Computed values

formula; symmetry; case; theory; remark; hole mass (harmonic mean over directions) [m_e]
CdZnSe2; P-3m1; on the lattice of CdZnTe2; optB88-vdW; -; 1.631
SrHgPBr; Pmm2; -; LDA; doubtful: the gap is so narrow that the bands may be inverted; 0.928